Q: What does PBEsol give for Nb₂Si₂TaTi in Immm, No. 71 (remark: doubtful: the cell and its end members may not have kept one structure)?
A: The energy of mixing from NbTiSi and NbTaSi in the I4/mmm structure is -10.45 meV/atom.